Simulation summary

r2SCAN meta-GGA gives EuPt2As2 (space group P4/nmm, tetragonal) a minimum platinum–arsenic bond distance d_min of 2.46 Å and a minimum europium–arsenic bond distance d_min of 3.31 Å.
r2SCAN meta-GGA predicts that BaAu5Sn2 (space group Immm, orthorhombic) has a reflectivity (450 nm) of 55 %, a reflectivity (550 nm) of 61 %, a reflectivity (633 nm) of 62 % and a reflectivity (650 nm) of 61 %.
r2SCAN meta-GGA predicts that Ru2Rh3 (space group C2/m, monoclinic) has a σ_abs/V for a small spherical nanoparticle in water at λ = 400–700 nm of 5.6 μm²/μm³ and a σ_abs/V for a small spherical nanoparticle in water at λ = 700–1350 nm of 1.5 μm²/μm³.
r2SCAN meta-GGA gives HfZrZn17 (space group R3m, rhombohedral) a mean imaginary part of the interband dielectric function from 800 to 2500 nm of 39.
r2SCAN meta-GGA predicts that Sc6FeGa2 (space group P-62m, hexagonal) (remark: metallic, and in good metals electrons carry most of the heat) has a K/μ of 1.73, a vl of 5.58 km/s, a shear wave velocity of 3.19 km/s, an average sound speed v_avg of 3.54 km/s, a Debye temperature of 385 K and a lower limit of lattice thermal conductivity of 0.89 W/(m K).
r2SCAN+rVV10 predicts that cesium hexachlorocerate(IV) (Cs2CeCl6) (space group Fm-3m, cubic) has an energy separation between the two highest valence bands of 0.00 eV.
r2SCAN+U predicts that Ca2Mo3O8 (space group P-1) has a first-order pressure coefficient of the electronic gap of 1.5 meV/GPa, a theoretical volumetric deformation potential of the energy gap of -0.18 eV, a theoretical logarithmic volume derivative of the minimum direct bandgap of 0.81 eV, a normalized volume derivative of the magnetic moment, (V/M)(dM/dV) of 0.29 and a bulk modulus under hydrostatic loading of 123 GPa.
r2SCAN+U gives K2NiNp3O12 (space group P-1) a net magnetization of 0.11 T.